Simulation summary

Q: What does r2SCAN with semicore states give for an O atom (bonded to 4 In at 2.08 to 2.43 Å) in a-In2O3 (undefected host, quenched structure no. 6) (remark: such values missed their lab check; a learned potential made the glass)?
A: The quadrupole coupling C_Q of ¹⁷O is 3.42 MHz.